Computed values

Task: estimate the SG4 result for MgY2Al [No. 123].
Answer: density of states within about 0.4 eV of the Fermi energy 0.731 states/eV per atom

Q: What does OFR2 give for HfTi4NbN6 [Pm]?
A: The density of states within about 0.4 eV of the Fermi energy is 0.407 states/eV per atom.

Q: What does DFT (r2SCAN) give for Mg2Y3Au3In [Cm]?
A: The density of states within about 0.4 eV of the Fermi energy is 0.621 states/eV per atom.

Q: What does MACE-MPA-0 (machine-learned potential) give for a neutral Ni vacancy (12-fold site) in Ni6In2C [P4/mmm] (36-atom cell, from the pure elements)?
A: The ΔEf is 0.6 eV.

Task: estimate the HISS result for a Zr2Pd3NiAl2(11-20) slab [No. 156] (slab thickness = 6.3 Å).
Answer: density of states within about 0.2 eV of the Fermi energy 0.588 states/eV per atom

Task: estimate the r2SCAN+SOC result for the neutral H interstitial (H_i) in Ca2Pt3Zn [No. 166] (24-site supercell, all Δμ = 0 relative to the elemental phases).
Answer: ΔEf 0.1 eV

Task: estimate the PET-OMat-S (machine-learned potential) result for a neutral Ru vacancy (V_Ru) (next to 8 Al, 1 Co and 5 Ru) in NbRu3Co2Al4 [No. 99] (40-site supercell, all Δμ = 0 relative to the elemental phases).
Answer: ΔEf 1.5 eV

Task: estimate the DFT (r2SCAN) result for a neutral Ni vacancy (next to 8 Ni and 2 P) in HfNi11P [C2/m] (26-atom cell, from the pure elements).
Answer: ΔEf 0.7 eV